Simulation summary

At the HSE level, Ba2I3Br (P-3m1) shows a computed E_g (direct) of 3.614 eV and a reciprocal of the direction-averaged inverse hole effective mass of 0.774 mₑ.
At the MACE-MPA-0 (machine-learned potential) level, Ta₂TiSiC₄ (P3m1, no. 156) ((101̄0)-plane biaxial strain: +2%) shows an E_strain of 7.794 meV atom⁻¹ and a mean in-plane stress σ_∥ (positive = tensile) of 4.769 GPa.